First-principles data

LiLu2NbO6 in No. 14 (at the lattice parameters of LiLa2NbO6) was studied in hybrid DFT (HSE06), where its avg. NN distance rNN equals 2.063 Å and its ⟨dNN⟩ (Lu site, 8-fold coordination) equals 2.504 Å.